r2SCAN+rVV10 run on amorphous C-H-Si (28 at.% H and 15 at.% Si, balance C, 2.351 g/cm3) (remark: a learned potential made the glass) finished: Young's modulus (Y) = 192.989 GPa, mean bond distance = 1.690 Å, ΔEf = 0.290 eV atom⁻¹, calculated pressure = 7.266 GPa
r2SCAN+rVV10 run on amorphous Si–C (49 at.% Si and 51 at.% C, 2.547 g/cm3) (remark: a learned potential made the glass) finished: Young's modulus (Y) = 232.799 GPa, mean bond distance = 1.928 Å, ΔEf = 0.268 eV atom⁻¹, calculated pressure = -12.138 GPa
r2SCAN+rVV10 run on amorphous Si–N (76 at.% Si and 24 at.% N, 2.386 g/cm3) (remark: a learned potential made the glass) finished: Young's modulus (Y) = 138.743 GPa, mean bond distance = 2.147 Å, ΔEf = -0.225 eV atom⁻¹, calculated pressure = -3.730 GPa
r2SCAN+rVV10 run on amorphous Si–C–N (29 at.% Si, 41 at.% C and 30 at.% N, 2.181 g/cm3) (remark: a learned potential made the glass) finished: Young's modulus (Y) = 147.724 GPa, average coordination number = 3.160, mean bond distance = 1.686 Å, ΔEf = -0.113 eV atom⁻¹, calculated pressure = -3.329 GPa